Calculated properties

compound; symmetry; case; functional; remark; result
hexagonal InSnSb; No. 186; ε_[0001] = -2.4%, uniaxial; r2SCAN; -; "energy relative to the unstrained cell 2.275 meV/atom; uniaxial stress, positive in tension -1.033 GPa"
tetragonal AgCuCdSiSe4; No. 82; ε_[110] = +3.6%, uniaxial; PBEsol; -; "energy relative to the unstrained cell 5.351 meV/atom; uniaxial stress, positive in tension 2.065 GPa"
LaLiSTe; R-3m; -0.75% biaxial strain in the (10-10) plane; PBEsol; -; "energy relative to the unstrained cell 0.636 meV/atom; mean in-plane stress, positive in tension -0.512 GPa"
chalcopyrite CuBSe2; No. 122; -3% equibiaxial strain in (100); LDA; -; "energy relative to the unstrained cell 14.80 meV/atom; mean in-plane stress, positive in tension -4.939 GPa"
tetragonal ordered Mg0.4Zn0.6Te; No. 119; ε_[110] = -0.75%, uniaxial; r²SCAN+D4; -; "energy relative to the unstrained cell 0.172 meV/atom; uniaxial stress, positive in tension -0.240 GPa"
monoclinic ScAgSSe; No. 8; -1% equibiaxial strain in (010); PBEsol; -; "energy relative to the unstrained cell 1.586 meV/atom; mean in-plane stress, positive in tension -1.268 GPa"
B8 BaO; -; ε_[1-100] = +2.4%, uniaxial; SG4; -; "energy relative to the unstrained cell 2.411 meV/atom; uniaxial stress, positive in tension 1.741 GPa"
trigonal Zn2Cd4SeTe5; No. 156; -3% equibiaxial strain in (0001); PBEsol; -; "energy relative to the unstrained cell 14.54 meV/atom; mean in-plane stress, positive in tension -2.576 GPa"
TeS; P1; -3% biaxial strain in the (001) plane; r2SCAN; doubtful: it relaxed to a cell whose proportions differ from the given one's by over 8%; "energy relative to the unstrained cell 2.920 meV/atom; mean in-plane stress, positive in tension -0.542 GPa"
rhombohedral Ag2ZrCl6; No. 148; (0001)-plane biaxial strain: +2%, cell clamped out of plane; LDA; -; "energy relative to the unstrained cell 3.099 meV/atom; mean in-plane stress, positive in tension 1.009 GPa"
orthorhombic Ag2HgSnS2Se2; No. 42; +1.2% equibiaxial strain in (001); PET-OMAD-S (machine-learned potential); -; "energy relative to the unstrained cell 0.925 meV/atom; mean in-plane stress, positive in tension 0.454 GPa"
tetragonal MgZnPb2As4; No. 82; ε_[100] = +1.2%, uniaxial; PET-OMat-S (machine-learned potential); -; "energy relative to the unstrained cell 0.440 meV/atom; uniaxial stress, positive in tension 0.392 GPa"
Hf2SnSSe5; P3m1; +1.6% uniaxial strain along [11-20]; PET-OMAD-S+D3(BJ) (machine-learned potential); -; "energy relative to the unstrained cell 1.840 meV/atom; uniaxial stress, positive in tension 1.618 GPa"
trigonal CoAuCu; No. 156; (11-20)-plane biaxial strain: +3%, cell clamped out of plane; EAM (force field); -; "energy relative to the unstrained cell 24.16 meV/atom; mean in-plane stress, positive in tension 9.057 GPa"
trigonal In5AlAs3Bi3; No. 156; ε_[11-20] = -2%, uniaxial; PBEsol; -; "energy relative to the unstrained cell 1.999 meV/atom; uniaxial stress, positive in tension -0.957 GPa"
monoclinic PdAlTe4; No. 12; (001)-plane biaxial strain: -2.4%, cell clamped out of plane; PET-OMAD-S (machine-learned potential); -; "energy relative to the unstrained cell 13.24 meV/atom; mean in-plane stress, positive in tension -3.793 GPa"